Computed values

glassy silicon aluminum oxynitride (Si0.83Al0.17O1.166N0.5) was studied in a learned potential, where its density equals 2.589 g/cm³, its number density equals 77.62 atoms/nm³ and its mean coordination of the cations equals 4.011.
glassy SiZrOx (Si:Zr = 76:24) was studied in r2SCAN+rVV10 (remark: a learned potential made the glass), where its density equals 2.845 g/cm³, its Young's modulus equals 65.2 GPa, its mean coordination of the cations equals 4.34, its mean bond length equals 1.750 Å and its formation energy equals -3.09 eV/atom.